Calculations on a Si dangling bond (backed by three Si, a model of the Pb1 centre) with Al in place of the Si near the interface of Si(001)/Si4O5N2 interface (in the silicon, 1.1 Å away from interface 2) with TASK (remark: one site in one model; one charge is only metastable; the same calculation in HSE06 missed its lab check) yield a transition level above valence band of Si (+1/0) of -0.47 eV.
With RPBE on rescaled r2SCAN geometries, we obtain for F trapped at a vacancy of Al in Ni2Al3 (P-3m1) (the lowest of the inequivalent Al sites, F next to 2 Al, one Ni atom moved from its own site to a site of Al, including the vacancy's formation, F taken from F2 gas, removed Al referred to the pure element) (remark: not checked against measurements) a solution energy (without zero-point energy) of -0.04 eV and a solution energy (with zero-point energy from r2SCAN) of -0.02 eV.
With RPBE//r2SCAN+rVV10, we obtain for the etch step (*Ge)2GeBr2 → the surface without it + GeBr2(g) (GeBr2 leaving; once the site has reacted with 1 Br2) on Ge(100)-(2×1):Br with one Br per dimer atom (A_cell = 1.28 nm²) (remark: not checked against measurements; includes the strain of a crowded layer; one ligand starts as a bridge to another atom; other bonds change too) a reaction energy (to the adsorbed products, before desorption) of -1.59 eV.
Calculations on an Ag substitutional on Al (AgAl) in α-Al2O3 (R-3c) (total spin moment of 0 μB in the +2 charge state and 1 μB in the +1 charge state) with DD-r2SCAN (remark: a lower electronic state was found; such values missed their lab check) yield an emission width at 0 K (electron capture at charge +2) of 0.75 eV.
With r2SCAN+rVV10, we obtain for one Ne atom in HfAl2O5 with an amorphous structure (site of lowest insertion energy in one supercell, nearest atom of the unperturbed glass 2.23 Å from its center, tightest contact Ne–O 2.37 Å, thermal motion neglected) (remark: a learned potential made the glass) a harmonic wavenumber of the guest with the glass held still (highest mode) of 270 cm-1, a harmonic wavenumber of the guest with the glass held still (2nd highest mode) of 200 cm-1 and a harmonic wavenumber of the guest with the glass held still (3rd highest mode) of 170 cm-1.
With DFT-r2SCAN, we obtain for a free-standing 0.93 nm diameter [100] nanowire of ZrSi2 (Cmcm) (longitudinal transport at 300 K, one 15-atom Zr5Si10 unit per period, from projections onto atom-centered spheres) (remark: partly reconstructed from the ideal cut; magnetic here, unlike the bulk, perhaps spuriously; its moments gain little, and may vanish with more k-points) a share of the ballistic conductance (on the undercoordinated atoms) of 85.0 %.
Calculations on InGaZnO4 in the R3m structure with 11.1% Mn occupancy of the Zn positions (dopant density 1.4×10²¹ cm⁻³) (crystalline, Ga and Zn in distinct layers, ordered neutral dopants, lattice constants fixed at pristine r2SCAN values, SOC neglected) with LAK on r2SCAN geometries (remark: not checked against measurements; the valence band edge is ill-defined) yield a calculated mean energy of the lowest majority-spin impurity band in the gap (above the valence band edge) of 0.51 eV, a calculated bottom of the lowest majority-spin impurity band in the gap (above the valence band edge) of 0.49 eV, a calculated top of the lowest majority-spin impurity band in the gap (above the valence band edge) of 0.54 eV, a filling of the lowest majority-spin impurity band in the gap of 100 %, a share on Mn of the lowest majority-spin impurity band in the gap of 76 % and a share on Mn's neighbors of the lowest majority-spin impurity band in the gap of 14 %.
With PBEsol on r2SCAN geometries, we obtain for Au diffusion via vacancies in AlRh (Pm-3m) (Rh-site substitutional–vacancy pair, vacancy also on the Rh site) (remark: not checked against measurements) a solute-vacancy binding energy (positive if they attract) of 0.38 eV.
Calculations on one Au atom on free-standing pristine monolayer 1T-ZrS2 with RPBE on r2SCAN+rVV10 geometries (remark: not checked against measurements) yield a barrier to pass through the sheet from its deepest site of 2.09 eV.
With DFT-HSE06, we obtain for a C–La defect pair (CO–LaZr) in m-ZrO2 (charge 0, spin 1/2, on the O site with 4 Zr at a mean 2.21 Å, about C1 symmetry, nucleus: Zr with 6 O at 2.02 to 2.39 Å and 1 C at 2.15 Å, 2.15 Å from the atom with the most spin) a quadrupole coupling eQVzz/h of ⁹¹Zr of -59.7 MHz, a field-gradient asymmetry η of 0.17, a net spin on the atom (in its Voronoi cell) of 0.008 electrons, a net s spin on the atom (in its PAW sphere) of -0.001 electrons, a net d spin on the atom (in its PAW sphere) of 0.003 electrons and a net f spin on the atom (in its PAW sphere) of 0.001 electrons.
Calculations on InMe3 adsorbed on bare tetragonal SrTiO3(001), SrO-ended (molecularly adsorbed at 0.83 per nm²) with ωB97M-V//r2SCAN+rVV10 (remark: not checked against measurements; the real surface's reconstruction is left out) yield an adsorption energy (negative if bound) of -2.22 eV.
With PBEsol on HSE06 geometries, we obtain for a Cl–Ti defect pair (ClC–TiSi) in 4H-SiC (P63mc) (4H polytype, charge -1, spin 1, on the quasi-cubic site of C and the quasi-cubic site of Si, about Cs symmetry, nucleus: Ti with 4 C at 2.05 to 2.47 Å and 1 Cl at 2.37 Å, part of the defect and with the most spin) a net spin on the atom (in its Voronoi cell) of 1.028 electrons.
With r2SCAN+rVV10, we obtain for a shorted capacitor of wurtzite AlN (0001) between Ru(0001) electrodes (8 cation planes thick, hcp Ru strained to fit the film, abrupt single-domain model, with 1 N added for each outermost cation at its top interface, polarized toward the top interface) (remark: not checked against measurements; sensitive to the k-mesh in the reference capacitor) a shift of the top interface's electron barrier from the stoichiometric interface's of 0.03 eV.
Calculations on a single Ta adatom on Os(0001) with r2SCAN+rVV10 yield a distance to the nearest Os atom (at the easiest hop's saddle) of 2.38 Å, a height above the clean surface's outermost atom (at the easiest hop's saddle) of 1.88 Å, a Bader charge (at the easiest hop's saddle) of 0.95 e and a magnitude of its Hirshfeld spin moment (at the easiest hop's saddle) of 0.00 μB.
Calculations on a Ga atom (bonded to 5 O at 1.86 to 2.06 Å) in amorphous In-Ga-Zn-O (In:Ga:Zn = 1:4:1) (melt-quench model no. 6, without defects) with DFT-r2SCAN (remark: such values missed their lab check; a learned potential made the glass) yield a quadrupole coupling C_Q of ⁷¹Ga of -15.5 MHz and a field-gradient asymmetry η of 0.28.
Calculations on diffusion of interstitial Si in rhombohedral AlLaO3 (R-3c) (path: the lowest for long-range travel, charge 0) with DFT-r2SCAN (remark: rough, as the host's stress is far from linear; depends on the cell's size; a rival form or path lies close; not checked against measurements) yield a migration volume (positive if pressure raises the barrier) of 13.8 Å³, a slope of the migration barrier with tensile biaxial strain in the (001) plane of -318 meV/%, a slope of the migration barrier with tensile strain under uniaxial stress along [100] (minimum over orientations) of -260 meV/% and a slope of the migration barrier with tensile strain under uniaxial stress along [100] (maximum over orientations) of 111 meV/%.
Calculations on an O atom (bonded to 3 In; 3.36 Å from the defect) at an O vacancy holding two H (charge +2; as one H on metal and a hydroxyl; the missing O was bonded to 3 In; nearest metals In at 2.2 Å, In at 2.3 Å, In at 2.4 Å, In at 3.2 Å and In at 3.2 Å) in glassy In2O3 with HSE06 on r2SCAN geometries (remark: such values missed their lab check; a learned potential made the glass) yield a quadrupole coupling C_Q of ¹⁷O of 4.77 MHz.
With harmonic transition-state theory on rev-vdW-DF2, we obtain for the reaction Ru(dmbd)(CO)3* → Ru(dmbd)(CO)2* + CO* on Ru(10-15) precovered with 5.9 NH per nm² (1.69 nm² cell, dmbd: 2,3-dimethylbutadiene) (remark: this method missed its lab check on clean surfaces' barriers; the layer rearranges into a higher form than its reference, and a lower one may exist; an adsorbed state may be short-lived; the barrier may be far too high, as the path may not begin at the reactant's lowest pose; the search may have missed a lower arrangement of the layer; the barrier may be far too high, as the top wasn't joined to the reactant; no saddle, as the path falls straight to the products; may be too fast, as any rise to the separated fragments isn't counted) a log10 of the forward rate constant in s⁻¹ (200 °C) of 7.7, a log10 of the forward rate constant in s⁻¹ (300 °C) of 8.8 and a log10 of the forward rate constant in s⁻¹ (400 °C) of 9.5.
Calculations on the elementary step SiCl4* → SiCl3* + Cl* on the Cl-precovered (5.2 per nm²) Si-terminated NiSi2(111) surface (slab cell with a surface area of 1.15 nm²) with optB88-vdW//rev-vdW-DF2 (remark: the same calculation in rev-vdW-DF2 missed its lab check on clean surfaces' barriers; it binds differently on the clean surface) yield an energy of the transition state less that on the clean surface, both relative to the gas of 0.52 eV.
With optB88-vdW//rev-vdW-DF2, we obtain for the reaction Si2Cl6* → 2 SiCl3* on Si-terminated tetragonal MoSi2(112) precovered with 16.9 Si per nm² (1.24 nm² cell) (remark: the same calculation in rev-vdW-DF2 missed its lab check on clean surfaces' barriers; the surface itself rearranges; the layer rearranges into a lower form than its reference; the layer has a lower arrangement that the search missed; counts from the reactant's rearranged layer; a lower path, on which other bonds change too, may exist; DFT didn't follow the whole path) an activation barrier from the adsorbed reactant of 0.78 eV.
With r2SCAN+rVV10, we obtain for polar orthorhombic (Pca21) HfO2 with Ce on 12.5% of the cation sites ((111) film at -2% biaxial strain, one quasi-random Hf28Ce4O64 cell, uniform polarization reversal with the polar and spacer layers swapping roles) a volume per cation site (at the transition state) of 34.00 Å³ and a calculated band gap (at the transition state) of 2.53 eV.
Calculations on a Si atom (bonded to 3 Si at 2.35 to 2.41 Å; 2.1 Å from the defect's centre; 5.1 Å into the Si from the interface) at a Si vacancy (charge -1; spin moment 1 μB; 3.8 Å into the Si from the interface) in a stack of Si3N4 on (001) silicon with PBEsol ΔSCF on HSE06 geometries (remark: atoms' shifts narrowly missed their lab check; one small model of the interface; atoms move off their sites; the frozen core made Si's shifts 12% too large in test molecules) yield an initial-state part of the Si 2p shift (relative to the same atom without the defect) of -0.49 eV and a final-state (screening) part of the Si 2p shift (relative to the same atom without the defect) of -0.36 eV.
Calculations on the reaction La(acnac)2* + Cl* + Hacnac(g) → La(acnac)3* + HCl(g) (acnac = 4-iminopent-2-en-2-olate) at a top La atom (originally bonded to 8 Cl) on LaCl3(10-10) (1.96 nm² slab cell) with ωB97M-V//r2SCAN+rVV10 (remark: not checked against measurements; a state may be metastable) yield a reaction energy of the ligand's uptake of 0.69 eV.
Calculations on the reaction Si2H6* → SiH3SiH2* + H* on Ni-terminated δ-Ni2Si(100) (axes b < a < c) precovered with 5.7 Cl per nm² (1.05 nm² cell) with harmonic transition-state theory on rev-vdW-DF2 (remark: this method missed its lab check on clean surfaces' barriers; the layer rearranges into a higher form than its reference, and a lower one may exist; it may split as it lands; the barrier may be too high, as the path starts above the reactants' lowest state; the saddle has no imaginary mode on a rigid slab) yield a log10 of the forward rate constant in s⁻¹ (200 °C) of 7.6, a log10 of the forward rate constant in s⁻¹ (300 °C) of 8.4 and a log10 of the forward rate constant in s⁻¹ (400 °C) of 8.9.
With r2SCAN on HSE06 geometries, we obtain for a Ta–H defect pair (Ta(Hf)–H(i)) in HfO2 (Pca21) (charge -1, spin 1/2, about C1 symmetry, nucleus: O with 3 Hf at 2.05 to 2.14 Å and 1 Ta at 2.73 Å, 2.73 Å from the atom with the most spin) (remark: the electron may be partly the host's own; in a test radical the isotropic part was over 25% off the all-electron value) an isotropic ¹⁷O hyperfine coupling a of -10.8 MHz and an axial ¹⁷O hyperfine coupling b (A∥ = a + 2b) of -1.03 MHz.
With DFT-r2SCAN, we obtain for a free-standing 0.45 nm thick (100) film of OsAl (Pm-3m) (3 atomic layers, both faces Al-terminated, 300 K, current along [011]) (remark: not checked against measurements; the relaxation wasn't fully converged; magnetic here, unlike the bulk, perhaps spuriously) a ballistic conductance per width of 3.16 G₀/nm, a ballistic conductance per cross-sectional area of 0.545 ×10¹⁵ S/m², a ratio to the bulk's ballistic conductance per area of 0.401, a ratio to the bulk's conductivity (at the same constant relaxation time) of 0.326 and a share of the ballistic conductance in the majority spin channel of 72 %.
With PBE0-D3(BJ)/SMD//B3LYP-D4, we obtain for the reaction of H3PO4 with Si(OSiH3)F2–OSiH3 (model compound for SiO2) that cleaves the Si–O linkage in aqueous solution (microsolvated with 1 extra H2O, 1 mol·L⁻¹ etchant, associative (via adduct)) (remark: this method missed its lab check) a Gibbs energy barrier at 25 °C (largest rise from the reactants or any minimum reached first) of 50.3 kJ/mol and a log10 of the Eyring rate per bond in s⁻¹ (25 °C, 1 mol/L of etchant) of 4.0.
With binary-encounter-Bethe (BEB) theory on G0W0 levels//ωB97X-D3(BJ), we obtain for gaseous CrO2H2 (name: dihydridodioxochromium) (remark: not checked against measurements) an electron-impact ionization rate coefficient (Maxwellian electrons, kT = 2 eV) of 6.4e-17 m³/s, an electron-impact ionization rate coefficient (Maxwellian electrons, kT = 3 eV) of 7.7e-16 m³/s, an electron-impact ionization rate coefficient (Maxwellian electrons, kT = 5 eV) of 6.6e-15 m³/s and an electron-impact ionization rate coefficient (Maxwellian electrons, kT = 10 eV) of 4.1e-14 m³/s.
Calculations on HCOOH* dissociation into HCO* and OH* on Mo(110) with 1.8 preadsorbed CH2CHCHCH2 per nm² (slab cell with a surface area of 1.12 nm²) with rev-vdW-DF2 (remark: the layer has a lower arrangement that the search missed) yield a C-O distance in the transition state (breaking bond) of 1.87 Å, a magnitude of the transition state's imaginary frequency (rigid slab) of 388 cm-1, a net Bader charge on the adsorbate in the transition state of -1.19 e and a zero-point correction to the forward barrier of -0.06 eV.
Calculations on a C atom (in a molecule with no bond to the surface; bonded to 3 H and C; C-C 1.51 Å; one of 3 alike) of intact adsorbed Zr(NEtMe)4 on (101) surface of α-cristobalite SiO2 with a single-silanol density of 4.9 nm⁻² (surface concentration Γ = 0.61 nm⁻²) with r2SCAN+rVV10 (remark: at best metastable, as a reacted form is lower) yield a bond length C-H of 1.09 Å and a height above the adsorbate-free surface's top heavy atom of 1.3 Å.
Calculations on a Zn atom (bonded to 4 O; 4.00 Å from the defect) at an O vacancy holding one H (charge -1; as H on metal; the missing O was bonded to 2 Ga and 1 Zn; nearest metals Ga at 1.6 Å, Ga at 1.6 Å, Zn at 2.3 Å, Ga at 2.9 Å and Ga at 3.1 Å) in non-crystalline Ga-Zn oxide of metal composition Ga:Zn = 5:1 with DFT-r2SCAN (remark: not checked against measurements; a learned potential made the glass; metals trap two of the electrons; without the cell's charged background, about 0.2 eV higher per unit of positive charge; with the core hole its sign may differ) yield an initial-state Zn 1s binding-energy shift (relative to its element's mean in the defect-free film) of 0.33 eV and an initial-state Zn 1s binding-energy shift (relative to the same atom without the defect) of -0.05 eV.
Calculations on AlSb (F-43m) at 6.25% Cd occupancy of the Al site (1.1×10²¹ Cd atoms per cm³) (periodic dopant array, charge state q = 0, cell fixed to the undoped r2SCAN+rVV10 lattice, no SOC) with LAK on r2SCAN geometries (remark: not checked against measurements) yield an energy of the conduction valley at L relative to the band edge (undoped host) of 0.216 eV, a change on doping in the energy of the conduction valley at L relative to the band edge of 0.024 eV, an energy of the conduction valley at Γ relative to the band edge (undoped host) of 0.706 eV and a change on doping in the energy of the conduction valley at Γ relative to the band edge of -0.005 eV.